Computed values

With HSE06 (partly with r²SCAN force constants) + T-matrix and Boltzmann transport, we obtain for a sodium substitutional on silicon in 4H-SiC (space group #186) (4H polytype, quasi-cubic (k) Si site, neutral, 3 unpaired electrons, 1e20 defects/cm³) (remark: the same calculation in r2SCAN missed its lab check; leaves out scattering by the defect's spin or reorientation; the change in the bonds probably reaches beyond the atoms calculated; from a small supercell, whose images affect the defect strongly) an average defect scattering rate of 2 THz phonons from mass contrast alone of 0.0023 ns⁻¹, an average defect scattering rate of 3 THz phonons from mass contrast alone of 0.012 ns⁻¹, an average defect scattering rate of 4 THz phonons from mass contrast alone of 0.040 ns⁻¹, an average defect scattering rate of 6 THz phonons from mass contrast alone of 0.23 ns⁻¹, an average defect scattering rate of 8 THz phonons from mass contrast alone of 1.3 ns⁻¹ and an average defect scattering rate of 12 THz phonons from mass contrast alone of 7.4 ns⁻¹.